DFT results

Crystal  Space group  System  Theory  Remark  Result
ScTiNi  P-62m, #189  -  MS-B86bl  -  density of states within about 0.2 eV of the Fermi energy 0.679 states/eV per atom
TiTa2W8  -  (001) film, about 14 Å thick (on the ordered crystal's own axes)  PBEsol  -  density of states within about 0.2 eV of the Fermi energy 0.774 states/eV per atom
Ag2In3Sn2  C2/m, #12  (100) face, 8.3 Å slab  HSEsol+SOC  doubtful  density of states within about 0.2 eV of the Fermi energy 0.326 states/eV per atom
ordered InAs0.5Sb0.5  P4/nmm, #129  (100) face, 11.3 Å slab  HSE06  -  density of states within about 0.2 eV of the Fermi energy 0.358 states/eV per atom
Ti5Si  Cmmm, #65  -  PBEsol  doubtful: it relaxed to a cell whose proportions differ from the given one's by over 8%  density of states within about 0.2 eV of the Fermi energy 1.348 states/eV per atom
AgCu9  P4/m, #83  (101) face, 12.2 Å slab  PBEsol+D3  doubtful  density of states within about 0.2 eV of the Fermi energy 0.289 states/eV per atom
ZrCu2Sn  P63/mmc  -  PBEsol  -  density of states within about 0.2 eV of the Fermi energy 0.248 states/eV per atom; G_H 53.50 GPa; E_VRH 141.4 GPa; elastic stiffness coefficient c11 209.3 GPa; elastic stiffness coefficient c12 131.2 GPa; elastic stiffness coefficient c13 82.37 GPa
ordered Hf0.5Ti0.5Ge2  C2/m, #12  (110) face, 11.8 Å slab  LDA  -  density of states within about 0.2 eV of the Fermi energy 0.675 states/eV per atom
Y2Cu2Ga  C2/c, #15  (010) face, 8.1 Å slab  PBEsol  -  density of states within about 0.2 eV of the Fermi energy 0.885 states/eV per atom
Zr2ZnAl  -  (010)-oriented film, ~8 Å thick, indexed on the ordered crystal's axes, outermost Al replaced by Sn  optPBE-vdW  -  density of states within about 0.2 eV of the Fermi energy 1.206 states/eV per atom
CoCuSn6  R-3, #148  (10-10) face, 5.3 Å slab  BEEF-vdW  -  density of states within about 0.2 eV of the Fermi energy 0.742 states/eV per atom
Ni6In2N  Fm-3m, #225  (111) face, 4.3 Å slab  r2SCAN  -  density of states within about 0.2 eV of the Fermi energy 0.893 states/eV per atom
Ca2W2N5  C2/m, #12  (001) face, 11.4 Å slab  r²SCAN+SOC  -  density of states within about 0.2 eV of the Fermi energy 0.246 states/eV per atom
Sr5Sn2  C2/c, #15  (001) face, 12.6 Å slab  r2SCAN  -  density of states within about 0.2 eV of the Fermi energy 0.731 states/eV per atom
Pd2AuBi4  R-3m, #166  (10-11) face, 7.8 Å slab  LDA  -  density of states within about 0.2 eV of the Fermi energy 0.349 states/eV per atom
Pt5Cu  Cmmm, #65  (010) face, 17.4 Å slab  PBEsol  -  density of states within about 0.2 eV of the Fermi energy 1.114 states/eV per atom